Task: estimate the r2SCAN+rVV10 shifted to the HSE06 gap result for TlKB2Cl8 [R-3].
Answer: direct absorption edge (α = 1 μm⁻¹) 6.62 eV, calculated excess of the optical onset over the energy gap 0.02 eV, direct absorption edge (α = 10 μm⁻¹) 6.66 eV, α_dir(589 nm) 0.00 per μm and ideal solar cell efficiency η (thickness L = 0.5 μm, direct absorption) 0.0 %

Q: What does r2SCAN shifted to the HSE06 gap give for calcium metagermanate [C2/c]?
A: The direct absorption edge (α = 1 μm⁻¹) is 5.48 eV, the calculated excess of the optical onset over the energy gap is 0.34 eV, the direct absorption edge (α = 10 μm⁻¹) is 6.19 eV, the α_dir(589 nm) is 0.00 per μm and the ideal solar cell efficiency η (thickness L = 0.5 μm, direct absorption) is 0.0 %.